Q: What does r2SCAN+rVV10//rev-vdW-DF2 give for CH2NCH adsorbed on Si-terminated TaSi2(10-12) (remark: the same calculation in rev-vdW-DF2 missed its lab check; the surface itself rearranges)?
A: The formation energy taking CH4(g), NH3(g) and H2(g) as reference states is 2.23 eV.

Q: What does LAK on r2SCAN geometries give for a Ga atom (neighbours O at 1.87, 1.88, 1.90 and 1.90 Å; nearest metal Zn at 2.89 Å; 4.84 Å from the defect) at an O vacancy holding one H (charge 0; as H on metal; the missing O was bonded to 3 Ga; nearest metals Ga at 1.9 Å, Ga at 1.9 Å, Ga at 2.0 Å, Ga at 3.3 Å and Ga at 3.3 Å) in a-InGaZnO (In:Ga:Zn = 1:3:2) (remark: not checked against measurements; a learned potential made the glass; it may ionize in a larger cell; the isotropic part lacks core polarization; this form is never the stable one in HSE06)?
A: The Ga-69 isotropic HFCC is 126 MHz, the ⁶⁹Ga hyperfine tensor eigenvalue closest to zero is 122 MHz, the ⁶⁹Ga HFC tensor principal value of intermediate magnitude is 123 MHz and the largest-magnitude principal value of the ⁶⁹Ga hyperfine tensor is 134 MHz.